Calculations on the point defect F_S in CdGa4As4S (R3m) (under the most favorable growth conditions for the defect) with r2SCAN with HSE06 band edges yield a defect formation enthalpy with the Fermi energy at midgap of 0.86 eV. Calculations on the point defect O_i in anti-K2NiF4-type Ca4Bi2O (under the most favorable growth conditions for the defect) with r2SCAN+rVV10 with HSE06 band edges (remark: further charges may be stable) yield a defect formation enthalpy with the Fermi energy at midgap of 1.68 eV. With r2SCAN with HSE06 band edges, we obtain for the point defect Se_Te in Cu2Al2TeSe3 (C2) (under the most favorable growth conditions for the defect) a defect formation enthalpy with the Fermi energy at midgap of -0.05 eV. Calculations on the point defect V_Te in Cu2TiTe3 (C2/m) (4i site at (0.42, 0, 0.64), under the growth conditions most favorable for the defect) with r2SCAN with HSE06 band edges (remark: further charges may be stable) yield a defect formation enthalpy with the Fermi energy at midgap of 2.07 eV. Calculations on the point defect Sr_Ag in Ag2BiSbSe4 (Imma) (4a position (0, 0, 0), optimal growth conditions for forming this defect) with r2SCAN with HSE06 band edges (remark: further charges may be stable) yield a defect formation enthalpy with the Fermi energy at midgap of 0.54 eV. With r2SCAN with HSE06 band edges, we obtain for N on S's site in AgCu2AsS4 (I-42m) (in the growth that favours it most) a defect formation enthalpy with the Fermi energy at midgap of 3.07 eV. With r2SCAN with HSE06 band edges, we obtain for Al on Si's site in chalcopyrite MgSiAs2 (I-42d) (in the growth that favours it most) (remark: further charges may be stable) a defect formation enthalpy with the Fermi energy at midgap of 0.35 eV. Calculations on the point defect I_Se in Sr2Ge2Se5 (P2_1/c) (4e (0.32, 0.51, 0.29), under optimal growth conditions for forming this defect) with r2SCAN+rVV10 with HSE06 band edges (remark: further charges may be stable) yield a defect formation enthalpy with the Fermi energy at midgap of 0.64 eV. With r2SCAN with HSE06 band edges, we obtain for the point defect Pm_Sb in MgSb2O4 (P4_2/mbc) (under the most favorable growth conditions for the defect) (remark: further charges may be stable) a defect formation enthalpy with the Fermi energy at midgap of 1.68 eV. Calculations on the point defect H_i in Zr3O3N2 (Cmcm) (under the most favorable growth conditions for the defect) with r2SCAN with HSE06 band edges (remark: further charges may be stable) yield a defect formation enthalpy with the Fermi energy at midgap of 0.66 eV. Calculations on the point defect F_Se in Cd3SeS2 (Fdd2) (under the most favorable growth conditions for the defect) with r2SCAN+rVV10 with HSE06 band edges (remark: further charges may be stable) yield a defect formation enthalpy with the Fermi energy at midgap of 0.54 eV. With r2SCAN+rVV10 with HSE06 band edges, we obtain for the point defect Li_Hg in CuHg2AlTe4 (Pmn2_1) (under the most favorable growth conditions for the defect) a defect formation enthalpy with the Fermi energy at midgap of -0.01 eV. With r2SCAN+rVV10 with HSE06 band edges, we obtain for the point defect F_S in ottemannite tin sesquisulfide (4c site (0.28, 0.25, 0.71), most favorable growth conditions for this defect) a defect formation enthalpy with the Fermi energy at midgap of 0.64 eV. Calculations on the point defect V_C in C8H8O2 (P2_1/c) (4e (0.16, 0.02, 0.38), μ_i from equilibrium with the host's decomposition phases) with r2SCAN+rVV10 with HSE06 band edges yield a defect formation enthalpy with the Fermi energy at midgap of 0.66 eV. Calculations on the point defect Al_Ti in Hf2TiS6 (C2/m) (under the most favorable growth conditions for the defect) with r2SCAN+rVV10 with HSE06 band edges yield a defect formation enthalpy with the Fermi energy at midgap of 0.60 eV. Calculations on the point defect O_i in Ca2Hf7O16 (R-3) (under the most favorable growth conditions for the defect) with r2SCAN with HSE06 band edges yield a defect formation enthalpy with the Fermi energy at midgap of -0.32 eV.